Calculated properties

DFT (r2SCAN) predicts that LiZnP3O9 [P212121] has a nearest neighbours (P–O) of 1.48 Å, a nearest neighbours (Li–O) of 2.02 Å and a nearest neighbours (Zn–O) of 2.06 Å.

DFT (r2SCAN) gives Ba2Pd(AsO4)2 [C2/m, No. 12] a nearest neighbours (As–O) of 1.66 Å, a nearest neighbours (Pd–O) of 2.02 Å and a nearest neighbours (Ba–O) of 2.61 Å.

r²SCAN+rVV10 predicts that Rb3Pb2Br5Cl2 [I4/mmm, No. 139] has a nearest neighbours (Pb–Cl) of 2.76 Å, a nearest neighbours (Pb–Br) of 2.94 Å, a nearest neighbours (Rb–Cl) of 3.14 Å and a nearest neighbours (Rb–Br) of 3.66 Å.

r²SCAN+rVV10 predicts that C5H5ClCuN3O2 [P21/c, No. 14] has a nearest neighbours (Cu–Cl) of 2.28 Å.

DFT (r2SCAN) predicts that Ta2V3Si [P63/mmc, No. 194] has a nearest neighbours (V–V) of 2.40 Å, a nearest neighbours (V–Si) of 2.54 Å and a nearest neighbours (Ta–Si) of 2.88 Å.

DFT (r2SCAN) predicts that Pd2Au3Sn2 [C2/m, No. 12] has a nearest neighbours (Au–Au) of 2.71 Å, a nearest neighbours (Pd–Sn) of 2.81 Å and a nearest neighbours (Pd–Au) of 2.86 Å.

DFT (r2SCAN) predicts that Sc5Al2Bi2 [Cmce, No. 64] has a nearest neighbours (Al–Al) of 2.71 Å, a nearest neighbours (Sc–Al) of 2.90 Å and a nearest neighbours (Sc–Bi) of 3.05 Å.

DFT (r2SCAN) gives RuPdGa2 [P4/mmm] a nearest neighbours (Ru–Ga) of 2.58 Å and a nearest neighbours (Pd–Ga) of 2.68 Å.

DFT (r2SCAN) predicts that CrRuRh4 [C2/m, No. 12] has a nearest neighbours (Rh–Rh) of 2.64 Å, a nearest neighbours (Cr–Rh) of 2.66 Å and a nearest neighbours (Ru–Rh) of 2.66 Å.

DFT (r2SCAN) predicts that Mo4Cr3 [I4/mmm, No. 139] has a nearest neighbours (Cr–Cr) of 2.64 Å and a nearest neighbours (Mo–Cr) of 2.65 Å.

DFT (r2SCAN) predicts that BaAg3Si2 [C2/m] has a nearest neighbours (Si–Si) of 2.33 Å, a nearest neighbours (Ag–Si) of 2.57 Å and a nearest neighbours (Ba–Si) of 3.43 Å.

DFT (r2SCAN) predicts that Sc3MgFe2 [P4/mmm, No. 123] has a nearest neighbours (Fe–Fe) of 2.70 Å, a nearest neighbours (Sc–Fe) of 2.73 Å and a nearest neighbours (Sc–Mg) of 3.21 Å.

r²SCAN+rVV10 predicts that Pb2ZnO2I2 [C2/m] has a nearest neighbours (Zn–O) of 1.89 Å, a nearest neighbours (Pb–O) of 2.35 Å and a nearest neighbours (Zn–I) of 3.07 Å.

DFT (r2SCAN) predicts that Ti2V4In3C3 [C2/c, No. 15] has a nearest neighbours (V–C) of 2.02 Å, a nearest neighbours (Ti–C) of 2.11 Å and a nearest neighbours (Ti–In) of 2.92 Å.

r²SCAN+rVV10 predicts that H2SeO3 [P212121, No. 19] has a nearest neighbours (H–O) of 0.99 Å and a nearest neighbours (Se–O) of 1.66 Å.

DFT (r2SCAN) predicts that Y2Sc3In4 [Pnma] has a nearest neighbours (In–In) of 2.88 Å, a nearest neighbours (Sc–In) of 2.95 Å and a nearest neighbours (Y–In) of 3.14 Å.